DFT results

According to r2SCAN, a complex of a Ca-site vacancy and a native F interstitial in CaF2 in Fm-3m (charge state -1) (remark: such values missed their lab check, which had only other elements) has an initial-state Ca 2p core-level binding-energy shift relative to the perfect crystal, averaged over 2 atoms 3.7 Å from the defect center of -0.40 eV and an initial-state Ca 2p core-level binding-energy shift relative to the perfect crystal, averaged over 4 atoms 3.8 Å from the defect center of -0.62 eV.

According to r2SCAN, a Ga atom (bonded to 4 O; 3.50 Å from the defect) at interstitial H (charge -1; as a hydroxyl; nearest metals In at 2.5 Å, In at 2.5 Å, In at 2.8 Å, Zn at 2.8 Å and In at 3.0 Å) in a-InGaZnO4 (cooling rate 270 K/ps) (remark: not checked against measurements; a learned potential made the glass; metals trap two of the electrons, and in HSE06 such forms are almost never as stable as charge +1; without the cell's charged background, about 0.2 eV higher per unit of positive charge; with the core hole its sign may differ) has an initial-state ΔBE(Ga 1s) vs. the Ga mean in the defect-free film of -0.08 eV and a Ga 1s BE shift (initial state only, same atom, defective minus pristine) of -0.15 eV.

According to rev-vdW-DF2, the reaction EtCpH* → (EtCp)* + H* on Ni/Si-terminated NiSi(010) (axes b < a < c) (EtCpH: 1-ethylcyclopentadiene) (remark: this method missed its lab check) has a forward barrier E_a,fwd, referenced to the adsorbed reactant of 0.98 eV and a transition-state energy relative to the gas-phase reactant of -1.46 eV.

According to r2SCAN-D4//ωB97X-D3(BJ), the gas-phase dissociation GeMe3(NHMe) → GeMe2(NHMe) + CH3 (remark: not checked against measurements) has an energy required to break the bond at T = 0 K of 2.99 eV.

At the r2SCAN+rVV10 level, MoOCl4 adsorbed on amorphous SiO2 with 4.1 F per nm² (coverage 0.69 per nm², intact) (remark: one small patch, and a learned potential made the glass; the surface is metastable, as it has a lower form; at best metastable, as a reacted form is lower in r2SCAN+rVV10) shows a net charge of the adsorbed species by Bader partitioning of 0.03 e and an adsorbate-induced shift of the vacuum level of -0.02 eV.

According to r2SCAN+rVV10, Sc-doped wurtzite AlN with Sc on 33.3% of cation sites, filling adjacent (0001) planes one after another (Al32Sc16N48 supercell, zero stress) has a (Z*_11 + Z*_22)/2 of Sc, mean, with axis 3 along c of 3.19 e, an average Born effective charge of Sc, ∥ c of 2.81 e, a (Z*_11 + Z*_22)/2 of Al, mean, with axis 3 along c of 2.58 e, an average Born effective charge of Al, ∥ c of 2.88 e, a (Z*_11 + Z*_22)/2 of N, mean, with axis 3 along c of -2.78 e and an average Born effective charge of N, ∥ c of -2.86 e.

According to PBEsol ΔSCF on r2SCAN+rVV10 geometries, a surface Hf atom (bonded to 7 O, and to Cl of the adsorbate; 2.0 Å below the adsorbate-free surface's top heavy atom) beside intact adsorbed Si2Cl6 on OH-terminated m-HfO2(-111) (terminal OH: 2.3 nm⁻², bridging OH: 2.3 nm⁻²) (adsorbate coverage of 0.76 per nm²) (remark: its lab check passed, but had no case like this; partly dissociated, with a bond stretched by over 18%; its calibration, in a metal, may not carry over; at best metastable, as a reacted form is lower; less sure for a transition metal in a compound) has a Hf 4f7/2 core-level binding energy (CLBE, from the surface's pre-adsorption vacuum level, aligned to one measured peak) of 21.17 eV.

According to HSE06 on r2SCAN+rVV10 geometries, the 180° domain boundary on (31-40) in wurtzite ZnS (IDB*, kink density 1 per 3.5 cells, wall displacement via kink migration, ε_xx = ε_yy = +4% with z along the polar axis) (remark: not checked against measurements) has a domain wall formation energy (DWE) of 107.4 mJ/m² and a Peierls energy barrier for one-step translation of the whole domain wall of 49.6 mJ/m².

According to optB88-vdW//r2SCAN+rVV10, HfCl4 adsorbed on pristine TiC(100) (in-plane cell area 1.21 nm²) (remark: not checked against measurements) has a molecular ΔE_ads (negative for binding) of -2.68 eV.

According to harmonic transition-state theory on optB88-vdW//rev-vdW-DF2, the reaction MoH2Cp2* + O* → MoH2(Cp)* + cyclo[CH(O)CHCHCHCH]* on Mo(110) precovered with 11.4 O per nm² (slab cell with a surface area of 1.75 nm²) (remark: the same calculation in rev-vdW-DF2 missed its lab check on clean surfaces' barriers; the layer rearranges into a lower form than its reference; the layer has a lower arrangement that the search missed; the barrier may be far too high, as the path may not begin at the reactant's lowest pose; the barrier may be too low, as DFT didn't follow the whole path; DFT didn't follow the whole path; may be too fast, as any rise to the separated fragments isn't counted) has a log10 k_fwd (s⁻¹ per site, unit coverages) at 200 °C of -2.8, a log10 k_fwd (s⁻¹ per site, unit coverages) at 300 °C of 0.1 and a log10 k_fwd (s⁻¹ per site, unit coverages) at 400 °C of 2.1.

At the ωB97M(2)//PBE0-D3(BJ) level, the gas-phase reaction ZnMeF → ZnMe + F shows a bond dissociation enthalpy at 298 K of 538.7 kJ mol⁻¹.

At the ωB97M-V//ωB97X-D3(BJ) level, gaseous AlMe2(NH3) (name: amminedimethylaluminium) shows an Al 3p component of the MO emptied upon vertical ionization of 47 %, an Al 3s component of the MO emptied upon vertical ionization of 24 %, a C 2p component of the MO emptied upon vertical ionization of 8 %, a H 1s component of the MO emptied upon vertical ionization of 8 %, a hole-orbital weight outside the occupied free-atom shells (vertical ionization) of 9 % and an rms radius of the hole orbital for vertical ionization of 1.9 Å.

According to B2GP-PLYP-D3(BJ)//ωB97X-D3(BJ), the gas-phase dissociative electron attachment e⁻ + MoCl5(NHMe) → MoCl4(NHMe)⁻ + Cl (remark: not checked against measurements) has a thermodynamic threshold (T = 0 K) of -1.82 eV.

At the r2SCAN level, a free-standing 0.56 nm thick (111) film of PtAl in P2_13 (Pt-terminated upper face with the next Al layer 0.87 Å below the cut, dissimilar lower face, 8 atomic layers, I ∥ [1-21] at 300 K) (remark: not checked against measurements) shows a width-normalised Sharvin conductance G_Sh/W of 3.27 G₀/nm, a ballistic conductance per unit cross-sectional area of 0.450 ×10¹⁵ S/m², a ballistic G/A as a fraction of the bulk value of 2.25 and a σ/σ_bulk in the constant relaxation time approximation with τ = τ_bulk of 1.76.

According to r2SCAN, a substitutional H on an O site in amorphous indium silicon oxide (In/Si = 5/1) (defect charge -1, H bridging two In at 1.74 and 2.20 Å, H to nearest O 2.76 Å) (remark: a learned potential made the glass; this method's wavenumbers just missed their lab check) has a highest harmonic vibrational frequency of H of 1683 1/cm and a QTAIM charge of H of -0.40 e.

According to RPBE on r2SCAN+rVV10 geometries, one Hf atom on a substrate-free 1T-PtS2 single layer with an isolated S vacancy in the upper atomic plane of S (remark: not checked against measurements; a trap on the path costs more to leave; from below, a trap on the path costs more to leave; assumes that the spin changes freely) has an activation energy for passing through the sheet from above, starting from the landing site of 2.32 eV and an E_b(bottom→top) through the sheet, referenced to the landing site of 0.16 eV.

At the ωB97M-V//ωB97X-D3(BJ) level, gaseous GeHMe3 (name: trimethylgermane) (remark: not checked against measurements) shows a vertical IE of 10.37 eV and an AIE of 9.27 eV.

According to HSE06 on r2SCAN+rVV10 geometries, wz-AlN with a cation-site B concentration of 4.17% (film orientation (0001), biaxial strain -3%, one Al46B2N48 SQS, switching path: uniform, via layered hexagonal) (remark: not checked against measurements) has a ferroelectric switching barrier of 649.0 meV per formula unit.

At the r2SCAN+rVV10 level, Pt_3 cluster on monolayer MoS2 (most stable configuration found, no reaction with the surface) (remark: this method missed its lab check) shows a binding energy per atom relative to isolated adatoms (positive = bound) of 0.55 eV, an E_detach (one atom to an isolated adatom) of 1.33 eV, a formation energy per atom relative to the bulk metal of 2.45 eV and a binding energy per atom relative to free atoms (positive = bound) of 3.66 eV.

According to r2SCAN-D4//ωB97X-D3(BJ), dissociative electron attachment to gas-phase SF5Cl yielding Cl⁻ and SF5 (remark: not checked against measurements) has a thermodynamic threshold (T = 0 K) of -1.24 eV.

According to PBEsol, the 4-formula-unit perovskite SrTiO3 cell containing 1 Mg and 2 Ta in place of Ti atoms (stress-free P1 cell, most stable ordering found, pseudocubic frame with a ≤ b ≤ c) (remark: not checked against measurements; omits the quantum motion that keeps real SrTiO3 non-polar; includes local shifts around the defects) has an average polar displacement of Ti along a of 0.000 Å, a b component of the average Ti polar displacement of 0.008 Å, an average polar shift of Ti in the c direction of 0.003 Å and a polarization P from ionic displacements and formal charges of 0.7 μC/cm2.

At the rev-vdW-DF2//r2SCAN+rVV10 level, the reaction O(g) → O(surface) on NiAl(110) + 4.3 O/nm² (adsorbed on the bare surface) (0.92 nm² slab cell) (remark: r2SCAN+rVV10 missed its lab check) shows a mean energy of reaction for building up this coverage from zero of -6.60 eV.

At the HSE06 ΔSCF on r2SCAN geometries level, a complex of a C dopant on an O site and a Cl dopant on an O site in α-Al2O3 (charge +1, atom: Al with 3 O at 1.74 to 1.80 Å, 1 C at 2.03 Å and 1 Cl at 2.16 Å, 2.0 Å from the defect) (remark: such values missed their lab check, which had only other elements) shows an Al 2p core-level shift (CLS) referenced to the ideal bulk crystal of 0.04 eV.

According to r2SCAN+rVV10, a C atom (in C2H5O; bonded to 3 H and C) of reacted MeCHO (turned into C2H5O (with H from the slab, on Ru)) on Ru(0001) with one fcc-bound H atom per top-layer Ru atom (adsorbate coverage of 0.99 per nm²) (remark: other products may be lower) has a d(C–H) of 1.09 Å, a d(C–C) of 1.51 Å and a height h above the top non-H atom of the adsorbate-free slab of 3.6 Å.

According to scalar-relativistic ωB97M-V, a single gas-phase pair of neutral Re and Au atoms (lowest state found, E(AB) − E(A) − E(B)) (remark: not checked against measurements; lacks spin-orbit coupling, which matters here) has a V(r = 1.8 Å) of 8.072 eV, a V(r = 2 Å) of 2.198 eV, a V(r = 2.2 Å) of -0.219 eV and a V(r = 2.4 Å) of -1.146 eV.

According to PBEsol on HSE06 geometries, a complex of substitutional B and Cr at an interstitial site in diamond cubic Si in Fd-3m (charge 0, spin 5/2, about C3v symmetry, nucleus: B with 4 Si at 2.07 to 2.17 Å and 1 Cr at 2.25 Å, part of the defect, 2.25 Å from the atom with the most spin) has an isotropic ¹¹B hyperfine coupling constant of -2.56 MHz, an axial part b of the boron-11 hyperfine tensor (where A∥ = a + 2b) of 0.54 MHz, a C_Q(¹¹B) of -0.69 MHz and a local spin population from Voronoi analysis of 0.104 electrons.

According to r2SCAN+rVV10, (2,4-dimethylpentadienyl)(ethylcyclopentadienyl)ruthenium adsorbed on Co(0001), with a full layer of H in fcc hollows (intact molecule, surface coverage 1.19 nm^-2) (remark: not checked against measurements) has an adsorption energy, negative when adsorption is favourable of -0.97 eV.

According to HSE06, a Be dopant on a Pb site in orthorhombic PbZrO3 (Wyckoff site 4g, coordinated by 4 O atoms, average bond length 2.50 Å) (remark: this charge state isn't settled) has a d_NN(Be–O) at q = +2 of 1.53 Å, a displacement of Be from the lattice site in charge state +2 of 1.82 Å, a d_NN(Be–O) at q = 0 of 1.55 Å, a displacement of Be from the lattice site in charge state 0 of 1.36 Å, a d_NN(Be–O) at q = -2 of 1.55 Å and a displacement of Be from the lattice site in charge state -2 of 1.54 Å.

At the ωB97M-V without VV10//ωB97X-D3(BJ) level, gaseous Si(SiH3)F (name: fluoro(silyl)silicon) (remark: not checked against measurements) shows an average static electronic dipole polarizability of 9.80 Å3.

At the PBEsol level, interstitial O at the asymmetric 52.2° grain boundary (3 -4 0)/(2 -11 10) (Σ75) in fcc Ir (site ranked 16 of 132 from the most stable by a learned potential, 0.9 solute atoms per nm²) (remark: not checked against measurements) shows a solute segregation energy with respect to the most stable solute site in bulk Ir (negative for attraction) of -1.57 eV.

According to PBE0-D3(BJ)//ωB97X-D3(BJ), the gas-phase ion-pair formation e⁻ + Ta(NEtMe)2 → Ta(NEtMe)⁻ + NEtMe⁺ (rearranged) + e⁻ (remark: not checked against measurements) has a thermodynamic threshold (T = 0 K) of 8.90 eV.

At the vdW-DF2 level, Ti(NMe2)4 adsorbed on bare CoSi2(111), ending in a Si-Co-Si trilayer (intact molecule, surface coverage 0.91 nm^-2) shows a shortest bond length between an N atom of the adsorbate and an Si atom of the surface of 1.90 Å.